Relaxed structures from a DFT study of SiIOCH3 adsorbed on Si-terminated HfSi(210) (axes b < c < a)

They can include metastable forms and reference structures, such as a clean host or a free molecule. Learned potentials proposed many of the starting structures, and made any amorphous part.

A slab (CH3Hf24IOSi25), relaxed in rev-vdW-DF2 with the first 20 atoms held:
55
Lattice="11.48 0 0 -4.7718 9.3161 0 0 0 22.5" pbc="T T F"
Si 0.788 1.233 6
Si 4.815 4.577 6
Si -1.598 5.891 6
Si 2.429 9.235 6
Hf 9.566 1.217 6.156
Hf 3.223 2.393 6.156
Hf 7.18 5.875 6.156
Hf 0.837 7.051 6.156
Hf 6.514 2.595 6.669
Hf 0.172 3.771 6.669
Hf 4.129 7.253 6.669
Hf -2.214 8.428 6.669
Si 4.923 0.411 6.825
Si 8.95 3.754 6.825
Si 2.537 5.069 6.825
Si 6.564 8.412 6.825
Si 2.329 3.303 8.543
Si 7.395 4.618 8.543
Si -0.057 7.961 8.543
Si 5.009 9.276 8.543
Hf 0.736 1.114 8.749
Hf 4.694 4.626 8.755
Hf -1.649 5.769 8.754
Hf 2.305 9.264 8.758
Hf 4.019 1.33 9.208
Hf 9.18 2.477 9.239
Hf 1.647 6.006 9.247
Hf 6.787 7.145 9.244
Si 0.071 3.765 9.344
Si -2.319 8.418 9.338
Si 6.457 2.512 9.392
Si 4.069 7.184 9.412
Si 4.9 3.317 11.208
Hf 2.221 3.358 11.177
Hf 7.373 4.534 11.207
Hf -0.148 8.024 11.175
Hf 4.979 9.212 11.197
Si -0.135 2.09 11.327
Si -2.535 6.76 11.327
Si 2.564 8.005 11.386
Hf 1.577 0.093 11.608
Hf -0.8 4.757 11.623
Hf 6.717 1.284 11.778
Hf 4.358 5.872 11.786
Si 3.936 1.222 12.004
Si 9.093 2.533 12.027
Si 6.658 7.241 12.033
Si 1.562 5.887 12.053
Si 6.605 3.783 13.551
O 6.434 2.074 13.885
I 4.334 4.886 14.625
H 4.815 1.353 14.984
C 5.907 1.448 15.075
H 6.364 0.453 15.162
H 6.167 2.059 15.951

A slab (CH3Hf24IOSi25), relaxed in rev-vdW-DF2 with the first 20 atoms held:
55
Lattice="11.48 0 0 -4.7718 9.3161 0 0 0 22.5" pbc="T T F"
Si 0.788 1.233 6
Si 4.815 4.577 6
Si -1.598 5.891 6
Si 2.429 9.235 6
Hf 9.566 1.217 6.156
Hf 3.223 2.393 6.156
Hf 7.18 5.875 6.156
Hf 0.837 7.051 6.156
Hf 6.514 2.595 6.669
Hf 0.172 3.771 6.669
Hf 4.129 7.253 6.669
Hf -2.214 8.428 6.669
Si 4.923 0.411 6.825
Si 8.95 3.754 6.825
Si 2.537 5.069 6.825
Si 6.564 8.412 6.825
Si 2.329 3.303 8.543
Si 7.395 4.618 8.543
Si -0.057 7.961 8.543
Si 5.009 9.276 8.543
Hf 0.739 1.111 8.757
Hf 4.692 4.609 8.767
Hf -1.65 5.774 8.751
Hf 2.306 9.282 8.757
Hf 9.174 2.486 9.239
Hf 1.635 5.99 9.203
Hf 6.794 7.135 9.246
Hf 4.036 1.346 9.25
Si 0.068 3.762 9.339
Si -2.314 8.424 9.347
Si 6.456 2.527 9.408
Si 4.075 7.169 9.393
Hf 2.246 3.36 11.178
Hf 7.362 4.554 11.195
Hf -0.159 8.006 11.169
Si 2.531 7.955 11.206
Hf 4.992 9.205 11.198
Si -0.138 2.107 11.33
Si -2.532 6.749 11.335
Si 4.958 3.333 11.388
Hf 1.589 0.098 11.627
Hf -0.802 4.762 11.607
Hf 6.757 1.2 11.797
Hf 4.348 5.923 11.769
Si 9.051 2.609 12.006
Si 1.556 5.881 11.999
Si 3.971 1.206 12.068
Si 6.689 7.204 12.051
Si 3.951 8.952 13.54
O 7.169 0.383 13.874
I 3.822 6.459 14.697
H 0.913 8.542 14.777
C 6.285 0.123 14.989
H 5.628 0.993 15.105
H 2.112 9.289 15.898

A slab (CH3Hf24IOSi25), relaxed in rev-vdW-DF2 with the first 20 atoms held:
55
Lattice="11.48 0 0 -4.7718 9.3161 0 0 0 22.5" pbc="T T F"
Si 0.788 1.233 6
Si 4.815 4.577 6
Si -1.598 5.891 6
Si 2.429 9.235 6
Hf 9.566 1.217 6.156
Hf 3.223 2.393 6.156
Hf 7.18 5.875 6.156
Hf 0.837 7.051 6.156
Hf 6.514 2.595 6.669
Hf 0.172 3.771 6.669
Hf 4.129 7.253 6.669
Hf -2.214 8.428 6.669
Si 4.923 0.411 6.825
Si 8.95 3.754 6.825
Si 2.537 5.069 6.825
Si 6.564 8.412 6.825
Si 2.329 3.303 8.543
Si 7.395 4.618 8.543
Si -0.057 7.961 8.543
Si 5.009 9.276 8.543
Hf 0.746 1.103 8.748
Hf 4.683 4.614 8.758
Hf -1.646 5.761 8.764
Hf 2.303 9.271 8.751
Hf 4.019 1.338 9.249
Hf 9.182 2.489 9.245
Hf 1.64 6.012 9.232
Hf 6.795 7.145 9.252
Si 6.449 2.523 9.353
Si 0.086 3.76 9.351
Si 4.069 7.182 9.36
Si -2.309 8.415 9.378
Hf 2.238 3.368 11.217
Hf 7.387 4.517 11.189
Hf -0.13 7.949 11.172
Hf 5 9.178 11.181
Si -0.144 2.064 11.269
Si 4.977 3.317 11.332
Si 2.577 7.978 11.337
Si -2.53 6.725 11.359
Hf 6.801 1.249 11.615
Hf -0.78 4.748 11.633
Hf 4.357 5.892 11.633
Hf 1.592 0.068 11.784
Si 4.119 1.118 12.021
Si 9.081 2.543 12.069
Si 1.609 5.878 12.061
Si 6.649 7.178 12.065
Si 2.555 2.265 13.579
O 1.597 0.781 13.865
H -0.169 1.563 14.675
H 6.751 9.096 14.783
C 0.549 0.749 14.864
I 3.864 2.438 15.728
H 1.007 0.864 15.856

A slab (CH3Hf24IOSi25), relaxed in rev-vdW-DF2 with the first 20 atoms held:
55
Lattice="11.48 0 0 -4.7718 9.3161 0 0 0 22.5" pbc="T T F"
Si 0.788 1.233 6
Si 4.815 4.577 6
Si -1.598 5.891 6
Si 2.429 9.235 6
Hf 9.566 1.217 6.156
Hf 3.223 2.393 6.156
Hf 7.18 5.875 6.156
Hf 0.837 7.051 6.156
Hf 6.514 2.595 6.669
Hf 0.172 3.771 6.669
Hf 4.129 7.253 6.669
Hf -2.214 8.428 6.669
Si 4.923 0.411 6.825
Si 8.95 3.754 6.825
Si 2.537 5.069 6.825
Si 6.564 8.412 6.825
Si 2.329 3.303 8.543
Si 7.395 4.618 8.543
Si -0.057 7.961 8.543
Si 5.009 9.276 8.543
Hf 0.736 1.116 8.751
Hf 4.692 4.624 8.757
Hf -1.647 5.769 8.757
Hf 2.306 9.267 8.767
Hf 4.021 1.332 9.203
Hf 9.18 2.477 9.246
Hf 1.65 6.003 9.25
Hf 6.788 7.144 9.239
Si 0.072 3.766 9.347
Si -2.318 8.42 9.339
Si 6.461 2.511 9.393
Si 4.07 7.185 9.408
Hf 2.226 3.348 11.169
Si 4.917 3.296 11.206
Hf 7.378 4.546 11.198
Hf -0.14 8.017 11.178
Hf 4.977 9.212 11.195
Si -0.147 2.091 11.335
Si -2.524 6.765 11.33
Si 2.572 7.991 11.387
Hf 1.583 0.103 11.607
Hf -0.797 4.756 11.627
Hf 6.734 1.265 11.769
Hf 4.371 5.857 11.797
Si 3.942 1.222 11.999
Si 6.665 7.266 12.006
Si 9.075 2.546 12.051
Si 1.585 5.864 12.068
Si 6.335 4.289 13.539
O 4.782 5.033 13.874
I 6.21 1.797 14.697
H 3.303 3.854 14.761
C 3.891 4.757 14.981
H 3.223 5.619 15.095
H 4.485 4.61 15.894
